DFT results

M-phase (P21/c) HfO$_2$ (100) film with 7 layers of metal ions and vacuum on both sides, clean surface by r2SCAN+rVV10 (remark: not checked against measurements) => ⟨d$_M$–O⟩ for μ_2-O at the higher-E$_{vac}$ surface 1.97 Å, mean atoms-in-molecules (AIM) charge per O atom bonded to 2 cations at the face whose vacuum level lies higher -1.21 e, ⟨d$_M$–O⟩ for μ_4-O at the higher-E$_{vac}$ surface 2.23 Å, mean atoms-in-molecules (AIM) charge per O atom bonded to 4 cations at the face whose vacuum level lies higher -1.38 e
free-standing ZrO$_2$ slab (parent phase: antipolar orthorhombic Pbca, orientation: (211), cation layers: 5), hkl for a 10.1 × 5.3 × 5.1 Å cell, ε$_{biax}$ = +3%, bare by r2SCAN+rVV10 (remark: not checked against measurements) => mean bond length of surface oxygen with 2 cation neighbours 2.02 Å, average q$_{Bader}$ of surface O bound to 2 cations -1.28 e, mean bond length of surface oxygen with 3 cation neighbours 2.17 Å, average q$_{Bader}$ of surface O bound to 3 cations -1.34 e, mean bond length of surface oxygen with 4 cation neighbours 2.23 Å, average q$_{Bader}$ of surface O bound to 4 cations -1.36 e